the reaction CH2CHCH2* → CH2CHCH* + H* on Si-terminated CoSi2(111) precovered with 16.1 Si per nm², 1.12 nm² cell | optB88-vdW//rev-vdW-DF2 (remark: the same calculation in rev-vdW-DF2 missed its lab check on clean surfaces' barriers; the clean surface was searched harder than the layer) | difference in gas-referenced transition-state energy between the covered and clean surfaces (covered − clean): 0.11 eV
the reaction (CH3)3CNH2* → CH3C(CH2)(CH3)NH2* + H* on Rh(111) precovered with 7.9 NH per nm², 1.01 nm² cell | r²SCAN+rVV10//rev-vdW-DF2 (remark: the same calculation in rev-vdW-DF2 missed its lab check on clean surfaces' barriers; the layer rearranges into a higher form than its reference, and a lower one may exist; the slab's lower magnetic state isn't used; it binds differently on the clean surface) | difference in gas-referenced transition-state energy between the covered and clean surfaces (covered − clean): 1.78 eV
reaction Mo(N(CH3)2)4* + H* → Mo(N(CH3)2)3* + HN(CH3)2* on Mo(110) precovered with 4.6 H per nm², lateral cell area: 1.75 nm² | optB88-vdW//rev-vdW-DF2 (remark: the same calculation in rev-vdW-DF2 missed its lab check on clean surfaces' barriers; the clean surface's cell may differ in width) | difference in gas-referenced transition-state energy between the covered and clean surfaces (covered − clean): 0.02 eV
TiI₄(ads) → TiI₃(ads) + I(ads) on TiSi₂(111) (C54 phase, Si termination, Cl precoverage 10.3 nm⁻²), lateral cell area: 1.36 nm² | rev-vdW-DF2 (remark: this method missed its lab check on clean surfaces' barriers; the layer has a lower arrangement that the search missed; the surface itself rearranges; counts from the reactant's rearranged layer; the top may be too high, as its layer is in a higher form than the reactant's; may include a further rebuilding of the surface; it binds differently on the clean surface; the clean surface's value is doubtful) | difference in gas-referenced transition-state energy between the covered and clean surfaces (covered − clean): 2.30 eV
reaction Ru(C2H5)Cp(CO)2* + H* → Ru(C2H5)(CO)2* + CpH* on Ru(0001) precovered with 7.5 H per nm², lateral cell area: 1.59 nm² | r²SCAN+rVV10//rev-vdW-DF2 (remark: the same calculation in rev-vdW-DF2 missed its lab check on clean surfaces' barriers; a lower path, on which other bonds change too, may exist; DFT didn't follow the whole path; the clean surface's cell may differ in width; the clean surface's value is doubtful) | difference in gas-referenced transition-state energy between the covered and clean surfaces (covered − clean): 0.90 eV
MoCl₅(ads) → MoCl₄(ads) + Cl(ads) on MoSi₂(112) (tetragonal, Si termination, H precoverage 7.3 nm⁻²), lateral cell area: 1.24 nm² | rev-vdW-DF2 (remark: this method missed its lab check on clean surfaces' barriers; the surface itself rearranges; the layer rearranges into a higher form than its reference, and a lower one may exist; it binds differently on the clean surface) | difference in gas-referenced transition-state energy between the covered and clean surfaces (covered − clean): 1.48 eV
the reaction CH3OH* + Cl* → CH3O* + HCl* on Ir(111) precovered with 7.8 Cl per nm², 1.03 nm² cell | optB88-vdW//rev-vdW-DF2 (remark: the same calculation in rev-vdW-DF2 missed its lab check on clean surfaces' barriers; the barrier may be too high, as the path starts above the reactants' lowest state; the layer rearranges into a higher form than its reference, and a lower one may exist; the search may have missed a lower arrangement of the layer; it binds differently on the clean surface) | difference in gas-referenced transition-state energy between the covered and clean surfaces (covered − clean): 0.83 eV
reaction Ni(CH2CHCH2)(Cp)* → Ni(cyclo[CCHCHCHCH])(CH2CHCH2)* + H* on Al/Ni-terminated NiAl(110) precovered with 0.6 Ni(Cp) per nm², lateral cell area: 1.64 nm² | RPBE//rev-vdW-DF2 (remark: DFT didn't follow the whole path; the clean surface's cell may differ in width) | difference in gas-referenced transition-state energy between the covered and clean surfaces (covered − clean): 0.05 eV